Computed values

UNa<sub>4</sub>O<sub>5</sub> (I4/m)
functional: DFT (r2SCAN)
electron DOS effective mass: 45 mₑ
N<sub>c</sub> at room temperature: 7.7e+21 per cm³
energy separation to the next conduction band: 0.52 eV
hole eff. mass: 3.7 mₑ
density of states effective mass of holes: 5.7 mₑ
valence-band effective DOS at room temperature: 3.4e+20 per cm³

CrSr<sub>2</sub>BaF<sub>8</sub> (P-1)
functional: r²SCAN+U
electron DOS effective mass: 13 mₑ
N<sub>c</sub> at room temperature: 1.2e+21 per cm³
energy separation to the next conduction band of the same spin: 0.50 eV
energy offset to the CBM of the other spin channel: 0.35 eV
hole eff. mass: 26 mₑ
density of states effective mass of holes: 12 mₑ

NaHS<sub>3</sub> (P2<sub>1</sub>)
functional: DFT (r2SCAN)
electron DOS effective mass: 1.9 mₑ
N<sub>c</sub> at room temperature: 6.7e+19 per cm³
energy separation to the next conduction band: 0.02 eV
hole eff. mass: 2.6 mₑ
density of states effective mass of holes: 4.4 mₑ
valence-band effective DOS at room temperature: 2.3e+20 per cm³

Cu<sub>2</sub>SrF<sub>6</sub> (C2/m)
functional: DFT (r2SCAN)
electron DOS effective mass: 27 mₑ
N<sub>c</sub> at room temperature: 3.5e+21 per cm³
energy separation to the next conduction band of the same spin: 0.00 eV
hole eff. mass: 46 mₑ
density of states effective mass of holes: 24 mₑ
valence-band effective DOS at room temperature: 2.9e+21 per cm³

tin niobate (SnNb<sub>2</sub>O<sub>6</sub>) (R3)
functional: DFT (r2SCAN)
electron DOS effective mass: 19 mₑ
N<sub>c</sub> at room temperature: 2.1e+21 per cm³
energy separation to the next conduction band: 0.33 eV
hole eff. mass: 3.4 mₑ
density of states effective mass of holes: 13 mₑ
valence-band effective DOS at room temperature: 1.1e+21 per cm³

AlZnCsF<sub>6</sub> (Imma)
functional: DFT (r2SCAN)
electron DOS effective mass: 0.51 mₑ
N<sub>c</sub> at room temperature: 9.2e+18 per cm³
energy separation to the next conduction band: 2.52 eV
hole eff. mass: 3.0 mₑ
density of states effective mass of holes: 3.9 mₑ
valence-band effective DOS at room temperature: 1.9e+20 per cm³

NpInPbCl<sub>6</sub> (P-31c)
functional: r²SCAN+rVV10
electron DOS effective mass: 19 mₑ
N<sub>c</sub> at room temperature: 2e+21 per cm³
energy separation to the next conduction band of the same spin: 0.00 eV
energy offset to the CBM of the other spin channel: 0.67 eV
hole eff. mass: 25 mₑ
density of states effective mass of holes: 11 mₑ

Li4CoCr3O8 (P2/m)
functional: r²SCAN+U
electron DOS effective mass: 5.7 mₑ
N<sub>c</sub> at room temperature: 3.4e+20 per cm³
energy separation to the next conduction band of the same spin: 0.03 eV
hole eff. mass: 8.1 mₑ
density of states effective mass of holes: 6.0 mₑ
valence-band effective DOS at room temperature: 3.7e+20 per cm³

C<sub>8</sub>H<sub>6</sub>CrO<sub>3</sub> (P2<sub>1</sub>/c)
functional: r²SCAN+rVV10
electron DOS effective mass: 10 mₑ
N<sub>c</sub> at room temperature: 8.4e+20 per cm³
energy separation to the next conduction band: 0.00 eV
hole eff. mass: 29 mₑ
density of states effective mass of holes: 16 mₑ
valence-band effective DOS at room temperature: 1.6e+21 per cm³

C<sub>16</sub>H<sub>15</sub>F<sub>3</sub>N<sub>2</sub>S (P-1)
functional: r²SCAN+rVV10
electron DOS effective mass: 8.6 mₑ
N<sub>c</sub> at room temperature: 6.4e+20 per cm³
energy separation to the next conduction band: 0.02 eV
hole eff. mass: 7.7 mₑ
density of states effective mass of holes: 6.5 mₑ
valence-band effective DOS at room temperature: 4.2e+20 per cm³

AgInHfS4 (Imma)
functional: DFT (r2SCAN)
electron DOS effective mass: 0.38 mₑ
N<sub>c</sub> at room temperature: 6e+18 per cm³
energy separation to the next conduction band: 0.43 eV
hole eff. mass: 0.79 mₑ
density of states effective mass of holes: 1.1 mₑ
valence-band effective DOS at room temperature: 3e+19 per cm³

Np<sub>2</sub>BiTl<sub>3</sub>S<sub>6</sub> (C2/m)
functional: r²SCAN+rVV10
electron DOS effective mass: 0.41 mₑ
N<sub>c</sub> at room temperature: 6.7e+18 per cm³
energy separation to the next conduction band of the same spin: 0.56 eV
hole eff. mass: 6.7 mₑ
density of states effective mass of holes: 7.1 mₑ
valence-band effective DOS at room temperature: 4.7e+20 per cm³

BiHoRb<sub>2</sub>S<sub>4</sub> (P2/m)
functional: r²SCAN+rVV10
electron DOS effective mass: 0.58 mₑ
N<sub>c</sub> at room temperature: 1.1e+19 per cm³
energy separation to the next conduction band: 0.44 eV
hole eff. mass: 0.80 mₑ
density of states effective mass of holes: 1.4 mₑ
valence-band effective DOS at room temperature: 4.3e+19 per cm³

TiBa<sub>5</sub>N<sub>4</sub>F<sub>2</sub> (Amm2)
functional: DFT (r2SCAN)
electron DOS effective mass: 0.96 mₑ
N<sub>c</sub> at room temperature: 2.4e+19 per cm³
energy separation to the next conduction band: 0.87 eV
hole eff. mass: 1.3 mₑ
density of states effective mass of holes: 2.0 mₑ
valence-band effective DOS at room temperature: 7e+19 per cm³

CaMg3O4 (Cmmm)
functional: DFT (r2SCAN)
electron DOS effective mass: 0.37 mₑ
N<sub>c</sub> at room temperature: 5.6e+18 per cm³
energy separation to the next conduction band: 1.08 eV
hole eff. mass: 1.7 mₑ
density of states effective mass of holes: 2.1 mₑ
valence-band effective DOS at room temperature: 7.5e+19 per cm³

C10H12I2N2 (P-1)
functional: r²SCAN+rVV10
electron DOS effective mass: 7.0 mₑ
N<sub>c</sub> at room temperature: 4.6e+20 per cm³
energy separation to the next conduction band: 0.26 eV
hole eff. mass: 5.7 mₑ
density of states effective mass of holes: 10 mₑ
valence-band effective DOS at room temperature: 8.2e+20 per cm³

CsAcSnS3 (P21/m)
functional: r²SCAN+rVV10
electron DOS effective mass: 1.5 mₑ
N<sub>c</sub> at room temperature: 4.6e+19 per cm³
energy separation to the next conduction band: 1.01 eV
hole eff. mass: 1.1 mₑ
density of states effective mass of holes: 4.9 mₑ
valence-band effective DOS at room temperature: 2.7e+20 per cm³

Sn2NaSbCl8 (#10)
functional: r²SCAN+rVV10
electron DOS effective mass: 2.4 mₑ
N<sub>c</sub> at room temperature: 9.2e+19 per cm³
energy separation to the next conduction band: 0.00 eV
hole eff. mass: 0.66 mₑ
density of states effective mass of holes: 0.68 mₑ
valence-band effective DOS at room temperature: 1.4e+19 per cm³

CsFeHPO<sub>4</sub>F<sub>2</sub> (C222<sub>1</sub>)
functional: r²SCAN+U
electron DOS effective mass: 40 mₑ
N<sub>c</sub> at room temperature: 6.3e+21 per cm³
energy separation to the next conduction band of the same spin: 0.00 eV
hole eff. mass: 23 mₑ
density of states effective mass of holes: 18 mₑ
valence-band effective DOS at room temperature: 1.8e+21 per cm³

Li3FeO2F2 (P2/c)
functional: r²SCAN+U
electron DOS effective mass: 21 mₑ
N<sub>c</sub> at room temperature: 2.4e+21 per cm³
energy separation to the next conduction band of the same spin: 0.00 eV
hole eff. mass: 24 mₑ
density of states effective mass of holes: 18 mₑ
valence-band effective DOS at room temperature: 2e+21 per cm³

Ag<sub>2</sub>AsPS<sub>4</sub> (P1)
functional: r²SCAN+rVV10
electron DOS effective mass: 2.3 mₑ
N<sub>c</sub> at room temperature: 8.7e+19 per cm³
energy separation to the next conduction band: 0.31 eV
hole eff. mass: 1.2 mₑ
density of states effective mass of holes: 3.2 mₑ
valence-band effective DOS at room temperature: 1.5e+20 per cm³

C<sub>14</sub>H<sub>12</sub>O<sub>8</sub>SZn (P2/c)
functional: r²SCAN+rVV10
electron DOS effective mass: 8.0 mₑ
N<sub>c</sub> at room temperature: 5.7e+20 per cm³
energy separation to the next conduction band: 0.00 eV
hole eff. mass: 6.0 mₑ
density of states effective mass of holes: 9.4 mₑ
valence-band effective DOS at room temperature: 7.3e+20 per cm³

Zr<sub>2</sub>MnK<sub>2</sub>S<sub>6</sub> (C2/m)
functional: r²SCAN+rVV10
electron DOS effective mass: 2.2 mₑ
N<sub>c</sub> at room temperature: 8e+19 per cm³
energy separation to the next conduction band of the same spin: 0.00 eV
hole eff. mass: 5.7 mₑ
density of states effective mass of holes: 7.5 mₑ
valence-band effective DOS at room temperature: 5.1e+20 per cm³

Li4HoEr3S8 (R-3m)
functional: DFT (r2SCAN)
electron DOS effective mass: 1.1 mₑ
N<sub>c</sub> at room temperature: 3e+19 per cm³
energy separation to the next conduction band: 0.00 eV
hole eff. mass: 0.95 mₑ
density of states effective mass of holes: 2.8 mₑ
valence-band effective DOS at room temperature: 1.2e+20 per cm³

AgLaBaSe<sub>2</sub>S (Cmcm)
functional: r²SCAN+rVV10
electron DOS effective mass: 0.72 mₑ
N<sub>c</sub> at room temperature: 1.5e+19 per cm³
energy separation to the next conduction band: 0.36 eV
hole eff. mass: 1.0 mₑ
density of states effective mass of holes: 1.3 mₑ
valence-band effective DOS at room temperature: 3.6e+19 per cm³

C<sub>10</sub>H<sub>14</sub>N<sub>8</sub>O<sub>4</sub>S<sub>2</sub> (P2<sub>1</sub>/c)
functional: r²SCAN+rVV10
electron DOS effective mass: 3.7 mₑ
N<sub>c</sub> at room temperature: 1.8e+20 per cm³
energy separation to the next conduction band: 0.00 eV
hole eff. mass: 6.1 mₑ
density of states effective mass of holes: 11 mₑ
valence-band effective DOS at room temperature: 9e+20 per cm³

La3NiGeS7 (P1)
functional: DFT (r2SCAN)
electron DOS effective mass: 6.6 mₑ
N<sub>c</sub> at room temperature: 4.3e+20 per cm³
energy separation to the next conduction band of the same spin: 0.34 eV
hole eff. mass: 27 mₑ
density of states effective mass of holes: 9.5 mₑ
valence-band effective DOS at room temperature: 7.4e+20 per cm³

Hf<sub>7</sub>SiO<sub>16</sub> (P1)
functional: DFT (r2SCAN)
electron DOS effective mass: 6.9 mₑ
N<sub>c</sub> at room temperature: 4.5e+20 per cm³
energy separation to the next conduction band: 0.04 eV
hole eff. mass: 7.5 mₑ
density of states effective mass of holes: 7.4 mₑ
valence-band effective DOS at room temperature: 5.1e+20 per cm³

NpRb<sub>3</sub>O<sub>4</sub> (P2/c)
functional: DFT (r2SCAN)
electron DOS effective mass: 12 mₑ
N<sub>c</sub> at room temperature: 1e+21 per cm³
energy separation to the next conduction band of the same spin: 0.00 eV
energy offset to the CBM of the other spin channel: 0.50 eV
hole eff. mass: 18 mₑ
density of states effective mass of holes: 9.5 mₑ

ytterbium orthoborate (YbBO<sub>3</sub>) (R-3c)
functional: DFT (r2SCAN)
electron DOS effective mass: 16 mₑ
N<sub>c</sub> at room temperature: 1.7e+21 per cm³
energy separation to the next conduction band of the same spin: 0.00 eV
energy offset to the CBM of the other spin channel: 4.82 eV
hole eff. mass: 3.8 mₑ
density of states effective mass of holes: 4.8 mₑ

OsUBa<sub>2</sub>O<sub>8</sub> (P-1)
functional: DFT (r2SCAN)
electron DOS effective mass: 5.2 mₑ
N<sub>c</sub> at room temperature: 2.9e+20 per cm³
energy separation to the next conduction band: 0.05 eV
hole eff. mass: 13 mₑ
density of states effective mass of holes: 13 mₑ
valence-band effective DOS at room temperature: 1.2e+21 per cm³

RbTaMoO6 (Imma)
functional: DFT (r2SCAN)
electron DOS effective mass: 3.4 mₑ
N<sub>c</sub> at room temperature: 1.6e+20 per cm³
energy separation to the next conduction band: 0.01 eV
hole eff. mass: 2.2 mₑ
density of states effective mass of holes: 6.6 mₑ
valence-band effective DOS at room temperature: 4.2e+20 per cm³